Simulation summary

isolated slab with 5 metal-atom layers built from bulk ferroelectric Pca21 HfO2 in the (111) orientation, polar axis along c, 1 HF adsorbed on each surface per 45 Å² cell by r2SCAN on r2SCAN+rVV10 geometries (remark: not checked against measurements; sensitive to the arrangement of H) => vacuum level at the polarization's positive face minus that at its negative face -2.20 eV
isolated slab with 8 metal-atom layers built from bulk ferroelectric Pca21 Hf0.5Zr0.5O2 in the (101) orientation, P ∥ c, alternating Hf/Zr planes, 1 H2O(ads) per face and 1 H⁺ moved (P+ face → P− face) per 37 Å² by LDA on r2SCAN+rVV10 geometries (remark: not checked against measurements; sensitive to the arrangement of H) => vacuum level at the polarization's positive face minus that at its negative face -0.24 eV
isolated slab with 8 metal-atom layers built from bulk ferroelectric Pca21 ZrO2 in the (011) orientation, polar axis along c, 3 HCl adsorbed on each surface per 38 Å² cell by LDA on r2SCAN+rVV10 geometries (remark: not checked against measurements; it may have no barrier to the lower form; some molecules are loosely bound and turn easily; sensitive to the arrangement of H; only metastable) => vacuum level at the polarization's positive face minus that at its negative face -1.06 eV